DFT (PBEsol) predicts that a neutral missing La atom (VLa) (site 1 of 5) in La<sub>12</sub>Y<sub>3</sub>In intermetallic (P4/mmm) (32-atom cell) has a mean density of states in a window of roughly ±0.4 eV centred on E<sub>F</sub> of 1.433 states/eV per atom.
vdW-DF-C09 predicts that the (100) surface of LaCoPO (P4/nmm) (9.7 Å film) (remark: doubtful: it includes the strain energy of another functional's geometry) has a surface energy σ of 1.41 J m-2.
r2SCAN meta-GGA predicts that CsRb2Ag3As2 (R-3m) has an elastic tensor component C<sub>44</sub> of 13.44 GPa, a Voigt-Reuss-Hill Poisson ratio ν<sub>VRH</sub> of 0.295, a polycrystalline longitudinal sound velocity of 2.710 km/s, a polycrystalline transverse sound velocity of 1.460 km/s and a Debye characteristic temperature from elastic data of 154.7 K.
DFT (PBEsol) predicts that Rb<sub>2</sub>LiRhH<sub>6</sub> (rubidium lithium rhodium hydride) (P-3m1) has a volume of 14.8 Å³/atom.
PBEsol+DMFT gives a (110) slab of MoMn<sub>2</sub>Ga intermetallic (Fm-3m) (4.1 Å film) a computed band-gap energy of 0.00 eV.
DFT (PBEsol) gives a (100) slab of Y<sub>3</sub>Ag<sub>8</sub> intermetallic (C2/m) (9.1 Å film) a surface energy σ of 1.22 J m-2.
SevenNet-0 (machine-learned potential) predicts that YIrO<sub>4</sub> (yttrium iridium oxide) (P2<sub>1</sub>/c) has a minimum optical phonon frequency ω<sub>min</sub> at the Γ point (imaginary modes negative) of 55.15 cm⁻¹.
r2SCAN meta-GGA gives a neutral Fe vacancy (site 6 of 6) in Fe14ZnGe (Cmmm) (32-atom cell) a mean density of states in a window of roughly ±0.4 eV centred on E<sub>F</sub> of 0.630 states/eV per atom, a DOS spin polarization near E<sub>F</sub> of -48.43 %, a total spin magnetic moment of the cell of 71.27 μ_B and a maximum site-projected spin moment of 2.895 μ_B.
r2SCAN+D3(BJ) gives a nanosheet of SbSe<sub>2</sub> (C2/m) (2 layers) a cleaving energy of 0.42 J m-2.
DFT (PBEsol) gives a (100) slab of Co<sub>2</sub>WSi<sub>2</sub> (cobalt tungsten silicide) (I4/mmm) (7.0 Å film) a work function of 5.03 eV.
r2SCAN meta-GGA gives a neutral missing Sr atom (VSr) in ordered Ba<sub>0.5</sub>Sr<sub>0.5</sub>Mg<sub>2</sub> (F-43m) (24-atom cell) a mean density of states in a window of roughly ±0.4 eV centred on E<sub>F</sub> of 0.809 states/eV per atom.
HSE06 hybrid DFT gives a (010) slab of Ta<sub>3</sub>W<sub>2</sub>C<sub>5</sub> (tantalum tungsten carbide) (Immm) (8.8 Å film) (remark: doubtful: it includes the strain energy of another functional's geometry) a surface energy σ of 1.37 J m-2.
HISS gives a (11-20)-oriented GeMgO<sub>6</sub>Y<sub>2</sub> surface (R-3) (8.1 Å film) a computed smallest valence-to-conduction band gap at the same k-point of 5.834 eV.
r2SCAN+D3(BJ)-ATM predicts that the (100) surface of RbNa2SbO4 (I-42m) (8.9 Å film) has an IP of 6.59 eV.
r2SCAN meta-GGA gives InGaAs2 (I-42m) a formation enthalpy of -0.41 eV per atom.
DFT (PBEsol) gives an O-on-N substitution (ON) in GeInN<sub>2</sub>Ti<sub>4</sub> (P-6m2) (1 in 8) a mean density of states in a window of roughly ±0.4 eV centred on E<sub>F</sub> of 0.562 states/eV per atom.
HISS predicts that a (100)-oriented Br<sub>2</sub>Cl<sub>4</sub>Rb<sub>2</sub>V surface (I4/mmm) (10.6 Å film) has a maximum site-projected spin moment of 1.021 μ_B.
WC gives a (001) slab of AuAl intermetallic (P4/nmm) (10.5 Å film) a work function of 4.26 eV.
DFT (PBEsol) predicts that a Hg-on-Al substitution (HgAl) (5-fold site) in andalusite (Al<sub>2</sub>O<sub>5</sub>Si) (1 in 8) has a substitution energy of 9.29 eV.
WC predicts that a (001) slab of Ti<sub>5</sub>Mo intermetallic (P-1) (6.6 Å film) (remark: doubtful: it includes the strain energy of another functional's geometry) has a surface energy σ of 2.09 J m-2.
DFT (PBEsol) gives Pb substituting for In in H2InAsO5 (P-1) (1 in 4) a substitution energy of 2.36 eV.
mBEEF predicts that the (001) surface of IrAsTe (P213) (12.3 Å film) has an IP of 5.21 eV.
HSE06 hybrid DFT predicts that a (010) slab of CsInBr<sub>3</sub> (cesium indium bromide) (P-1) (15.0 Å film) has an IP of 6.40 eV.
DFT (PBEsol) gives a (11-20)-oriented aluminium diboride surface (P6/mmm) (4.5 Å film) a surface energy σ of 2.48 J m-2.
r2SCAN meta-GGA predicts that a neutral Ta vacancy in TaIr (P4/mmm) (32-atom cell) has a mean density of states in a window of roughly ±0.4 eV centred on E<sub>F</sub> of 0.678 states/eV per atom.
HSE06 hybrid DFT predicts that a neutral Hf interstitial (Hf<sub>i</sub>) in HfZr<sub>2</sub>Pt<sub>4</sub>Sb<sub>4</sub> (hafnium zirconium platinum antimonide) (I-42m) (33-atom cell, from the pure elements) (remark: doubtful: it includes the strain energy of another functional's geometry) has a formation energy E<sub>f</sub> of 1.05 eV.
PET-OMat-S (machine-learned potential) predicts that Zr substituting for Nb in NbFeNi2 (I4/mmm) (1 in 9) has a substitution energy of -0.34 eV.
DFT (PBEsol) predicts that a (110) slab of Ti<sub>2</sub>FeCoSb<sub>2</sub> (titanium iron cobalt antimonide) (I-42d) (4.1 Å film) has a magnetization M of 0.16 Bohr magnetons per atom.
r2SCAN+rVV10 gives Zr<sub>2</sub>Co intermetallic (I4/mcm) a mean density of states in a window of roughly ±0.4 eV centred on E<sub>F</sub> of 1.021 states/eV per atom.
r2SCAN meta-GGA predicts that a (110) slab of Pd<sub>4</sub>Ag intermetallic (Immm) (9.0 Å film) has a mean nearest-neighbour (NN) spacing of 2.736 Å, a geometric slab thickness excluding atomic radii of 7.057 Å and a minimum atomic pair distance r<sub>min</sub> of 2.710 Å.
HSE06 hybrid DFT predicts that a neutral missing Cd atom (VCd) in CdHgSeTe (R3m) (28-atom cell) has a computed largest E<sub>g</sub> near the Fermi energy of 0.232 eV and a computed E<sub>LUMO</sub> − E<sub>HOMO</sub> of 0.000 eV.
SevenNet-l3i5 (machine-learned potential) gives a Mo-on-vanadium substitution (Mo<sub>V</sub>) in Sc<sub>2</sub>VRh<sub>5</sub>B<sub>2</sub> (scandium vanadium rhodium boride) (P4/mbm) (1 in 4) a substitution energy of 0.93 eV.